compound; space group; functional; result
Rh3BaO6; Cmcm; r2SCAN meta-GGA; "crystal density 6.09 g/cm^3; ΔE vs. competing phases 1 meV per atom; cohesive energy E_c 4.96 eV per atom; D(E_F) 0.34 per eV per atom"
Pd4LaB; Pnma; r2SCAN meta-GGA; ΔH_f -0.68 eV per atom